Simulation summary

## corundum-type Mg4Ta2O9, (0001) plane strained biaxially by -0.75%
MACE-MPA-0 (machine-learned potential) results
energy relative to the unstrained cell: 1.292 meV/atom
mean in-plane stress, positive in tension: -2.495 GPa

## Nb6MnMg [Pm-3], uniaxial strain ∥ [111]: -1.6%
OFR2 results
energy relative to the unstrained cell: 1.207 meV/atom
uniaxial stress, positive in tension: -1.381 GPa

## NbAs (niobium arsenide) [I41md], [100]–[001] shear strain: +0.75%
HSE results
energy relative to the unstrained cell: 0.171 meV/atom
shear stress: 0.502 GPa

## Fe6GaTl [P4/mmm], +1.5% biaxial strain in the (001) plane
CHGNet 0.3.0 (machine-learned potential) results
remark: doubtful: it relaxed to a cell whose proportions differ from the given one's by over 8%
energy relative to the unstrained cell: 0.905 meV/atom
mean in-plane stress, positive in tension: 0.632 GPa

## CS2 (carbon disulfide) [P42/mnm], (001) plane strained biaxially by +2.25%
vdW-DF results
energy relative to the unstrained cell: 0.707 meV/atom
mean in-plane stress, positive in tension: 0.165 GPa

## YTaO4 (yttrium tantalate) [Cmc21], uniaxial strain ∥ [001]: +1.5%
PET-MAD-S 1.6+D3(BJ) (machine-learned potential) results
energy relative to the unstrained cell: 1.621 meV/atom
uniaxial stress, positive in tension: 2.794 GPa

## orthorhombic mercury(II) oxide, uniaxial strain ∥ [100]: -0.75%
r²SCAN+rVV10 results
energy relative to the unstrained cell: 0.278 meV/atom
uniaxial stress, positive in tension: -0.675 GPa

## B20 iron monosilicide, uniaxially strained by +3% along [110], zero transverse strain
r²SCAN results
energy relative to the unstrained cell: 12.98 meV/atom
uniaxial stress, positive in tension: 12.67 GPa